Calculated properties

We ran r2SCAN+rVV10 on Bi5Se12Y3 (space group Cm, #8) and found that its calculated density is 6.47 g cm⁻³, its E_hull (compound itself excluded from the hull) is 24 meV/atom and its cohesive energy (E_coh) is 3.98 eV/atom.
When B2EuO6Th (space group R-3, #148) is calculated with r²SCAN, the calculated density is 6.05 g cm⁻³, the E_hull (compound itself excluded from the hull) is 54 meV/atom and the cohesive energy (E_coh) is 6.97 eV/atom.
We ran r2SCAN+rVV10 on Hf3O7Pb2Rb4 (space group P-1, #2) and found that its calculated density is 5.91 g cm⁻³, its E_hull (compound itself excluded from the hull) is 55 meV/atom and its cohesive energy (E_coh) is 5.62 eV/atom.
When IrMg2Os4Si3 (space group R3m, #160) is calculated with r²SCAN, the calculated density is 13.64 g cm⁻³, the cohesive energy (E_coh) is 5.97 eV/atom and the electronic DOS g(E_F) is 0.52 per eV per atom.
We ran r2SCAN+U on F5Ni2 (space group P-1, #2) and found that its calculated density is 3.70 g cm⁻³ and its E_hull (compound itself excluded from the hull) is 69 meV/atom.
When BHTi (space group R-3m, #166) is calculated with r²SCAN, the calculated density is 4.23 g cm⁻³, the E_hull (compound itself excluded from the hull) is 13 meV/atom, the cohesive energy (E_coh) is 5.22 eV/atom and the electronic DOS g(E_F) is 0.17 per eV per atom.
We ran r2SCAN+U on HgMnO3 (space group R-3c) and found that its calculated density is 9.39 g cm⁻³ and its E_hull (compound itself excluded from the hull) is 134 meV/atom.
We ran r2SCAN+U on MnVO3 (space group Cc) and found that its calculated density is 4.88 g cm⁻³ and its E_hull (compound itself excluded from the hull) is 68 meV/atom.
When Al3Fe (space group P42/mnm, #136) is calculated with GGA-PBE, the calculated density is 3.63 g cm⁻³ and the cohesive energy (E_coh) is 4.13 eV/atom. Measurements on Al3Fe (monoclinic, C2/m) find a density of 3.95 g/cm³.
We ran r²SCAN on Ba2GeMn2Sb3 (space group Imm2, #44) and found that its calculated density is 5.60 g cm⁻³ and its cohesive energy (E_coh) is 3.44 eV/atom.
We ran r²SCAN on Th2AsN2 (space group C2/m) and found that its calculated density is 8.53 g cm⁻³, its cohesive energy (E_coh) is 6.62 eV/atom and its electronic DOS g(E_F) is 0.124 per eV per atom.
When RbLuHf2O6 (space group Pmc21) is calculated with r²SCAN, the calculated density is 8.99 g cm⁻³, the E_hull (compound itself excluded from the hull) is 49 meV/atom and the cohesive energy (E_coh) is 6.94 eV/atom.